Calculated properties

[PET-OMAD-S (machine-learned potential)] ordered In₀.₅Ga₀.₅N in P3m1 (remark: without LO-TO splitting): highest Γ-point phonon frequency = 640 cm^-1
[GGA-PBEsol] magnesium metavanadate in C2/m: Mg-site bond length averaged over the 4 nearest neighbours = 2.101 angstrom
[DFT-LDA] Au₂PtIr in P6̄m2: V/N = 15.6 Å3/atom
[HSE] ordered RuGe₀.₇₅Sn₀.₂₅ in R3 (remark: doubtful: the step to a band edge, which was taken from another method's bands, may not hold here): computed band-gap energy = 0.42 eV
[PBE0] perovskite lutetium chromite, under 9 GPa pressure (remark: not the ground state): computed band-gap energy = 5.07 eV
[GGA-PBEsol] simple cubic silicon: density = 2.933 g cm⁻³, average nearest-neighbor distance = 2.515 angstrom, cell parameter a = 2.515 angstrom, Si-site bond length averaged over the 6 nearest neighbours = 2.515 angstrom [lab value: Si (phase not stated): density = 2.33 g/cm³ (77 K)]
[PBE+D3(BJ)] Sn₂LaKO₆ in P4/mmm, uniaxial strain ε = +3% along [001]: computed minimum direct band gap = 1.600 eV
[GGA-PBE] Sn₂SbS₂Br₃ in Cmc2₁, lattice fixed to that of Sn₂SbS₂I₃: computed minimum direct band gap = 0.807 eV
[LAK] YLa₃O₆ in P3m1: electron band mass = 1.22 m0
[revPBE+D3(BJ)] Sn₂CSi₅ in Cmm2: V/N = 19.8 Å3/atom
[SevenNet-l3i5 (machine-learned potential)] AlMoWCu in F4̄3m: V/N = 14.8 Å3/atom
[DFT-LDA] TiTaRuAl in P4mm: V/N = 15.2 Å3/atom
[MACE-MPA-0 (machine-learned potential)] PbZn4SeTe4 in R3m: heat of formation = -0.45 eV atom⁻¹
[GGA-PBEsol] CaSr₂F₆ in Immm, (001) plane strained biaxially by +1.2%: cell parameter a = 4.046 angstrom, lattice parameter b = 5.725 angstrom, c = 11.83 angstrom, density = 3.991 g cm⁻³, average nearest-neighbor distance = 2.404 angstrom, shortest F–neighbor distance in the first coordination shell = 2.366 angstrom
[GGA-PBEsol] ScSi2NbO8 in I-4m2, -1.2% biaxial strain in the (110) plane: hole eff. mass (directional harmonic avg.) = 2.253 m0, strain-induced change in total energy = 3.349 meV/atom, average in-plane normal stress (+ tensile, − compressive) = -4.251 GPa
[GLLB-SC] Ti₂CaSrO₆ in Cmmm, (001) plane strained biaxially by -1%: computed band-gap energy = 4.00 eV